Calculated properties

Y-Cu-Al compound Y₄CuAl₃ [P4/mmm] by r²SCAN (remark: metallic, and in good metals electrons carry most of the heat) → ratio of bulk modulus to shear modulus 1.75, longitudinal sound velocity vL 5.12 km s⁻¹, shear wave velocity 2.92 km s⁻¹, average speed of sound 3.24 km s⁻¹, Debye temperature 340 K, minimum lattice thermal conductivity κ_min 0.76 W/m·K
NaNiAsO4 [R-3] by r²SCAN+U → ratio of bulk modulus to shear modulus 2.09, longitudinal sound velocity vL 5.76 km s⁻¹, shear wave velocity 3.11 km s⁻¹, average speed of sound 3.47 km s⁻¹, Debye temperature 436 K, minimum lattice thermal conductivity κ_min 1.2 W/m·K